First-principles data

At the PBEsol+DMFT level, Ba3RuO5 in No. 71 shows a largest lasting magnetic moment of any d shell in the paramagnetic regime of 1.371 μ_B, a largest instantaneous d-shell moment m_inst of 1.901 μ_B and a m*/m_band of 3.404.
At the optPBE-vdW level, C18H19I2FeN6O3S2 in No. 9 shows a magnetic moment per atom of 0.0 μB/atom.
According to CHGNet 0.3.0 (machine-learned potential), Ag3Zn6Ga2BO12 in I222 (+2.25% biaxial strain in the (010) plane, other dimensions held) has an energy relative to the unstrained structure of 9.798 meV/atom and a mean in-plane stress (negative in compression) of 5.367 GPa.
At the mBJ level, SrMn2F6 in No. 162 shows a calculated energy band gap of 5.2 eV.
According to PBEsol+DMFT, GdCo2Ge2 in No. 139 (+4.5% [001]/[100] shear strain) has a largest lasting magnetic moment of any d shell in the paramagnetic regime of 0.189 μ_B, a largest instantaneous d-shell moment m_inst of 1.413 μ_B and a m*/m_band of 1.322.
At the GGA-PBEsol level, Y2RuPt3Si4 in No. 115 shows a formation energy from the elements of -1.1 eV/atom.
At the BEEF-vdW level, Na2LiAg3C6 in R32 shows a calculated energy band gap of 2.5 eV.
At the r2SCAN+rVV10 level, HfPtS3Te in P3m1 (+1.5% uniaxial strain along [0001]) shows a volume per atom of 23 A^3/atom.